Calculated properties

SrGa2As2 (P2/m, monoclinic) was studied in DFT-HSE06, where its calculated lowest direct bandgap equals 0.87 eV. Within RPBE, the (010) surface of InGaSnTe (Cc) (remark: relaxed again to a volume 11% larger than its try's) is found to have a hydrogen adsorption energy calculated with the RPBE functional of 0.45 eV. Within DFT-HSE06, Ag2Te3S (P21/c) is found to have a net spin moment of 0.00 μB/atom. In2SiTe6 (11-1) (C2/c, monoclinic) was studied in DFT-r2SCAN, where its surface energy per unit area equals 0.12 J m-2. Within r2SCAN+U+rVV10, ZnMnCl4 (R-3m, rhombohedral) is found to have a net spin moment of 0.00 μB/atom. Within r2SCAN+U+rVV10, Ca2Mn3O8 (C2/m, monoclinic) is found to have a calculated lowest direct bandgap of 2.16 eV. TiFe15P64 (C2, monoclinic) was studied in DFT-r2SCAN, where its largest atomic magnetic moment equals 0.76 μ_B, its saturation magnetisation μ_0M_s equals 0.00 T and its energetic preference for ferromagnetism over the lowest-lying alternative ordering equals -2 meV per magnetic atom. Hf12Zr4CN15 (P-3m1) (no spin) was studied in DFT-r2SCAN, where its mean atomic volume equals 11.8 A^3/atom.